- HfC (Fm-3m), dissolved Ni, rich limits set by the pure elements or spontaneous vacancies, ignoring other compounds: PBEsol on r2SCAN geometries (remark: the same calculation in r2SCAN missed its lab check; this route is in doubt) equilibrium activation energy of diffusion by Hf vacancies, from its most stable site (Hf-rich) 13.64 eV, equilibrium activation energy of diffusion by Hf vacancies, from its most stable site (C-rich) 9.99 eV